First-principles data

DFT (PBEsol) gives AlGaO3 (#8) a length of lattice vector a of 12.07 Å, a b of 2.981 Å, a lattice constant c of 5.720 Å, a theoretical density of 4.811 g/cc, a mean NN distance of 1.826 Å and a β (conventional cell) of 103.8 deg. DFT (PBEsol) predicts that ZnCdTe2 (#156) has a length of lattice vector a of 4.417 Å and a lattice constant c of 22.00 Å.